At the HSE06 level, a (101)-oriented surface of tetragonal Nb4AlB (P4/mcc, No. 124) (5.8 Å film) (remark: doubtful: it includes the strain energy of another functional's geometry) shows a surface formation energy of 2.75 J/m^2. According to HSE06, a (001)-oriented surface of monoclinic BaAs2P (C2/m, No. 12) (13.5 Å film) has a surface formation energy of 0.66 J/m^2.